| Compound | Space group | System | Method | Computed band-gap energy [eV] |
|---|---|---|---|---|
| TaTi₅Sb₂ | P4̄m2, No. 115 | uniaxial ε_[001] = +2%, ε⊥ = 0 | r2SCAN meta-GGA | 0.00 |
| Lu₄AsTe₃ | Cmmm, No. 65 | pressure: 1.5 GPa | HSE12s | 0.00 |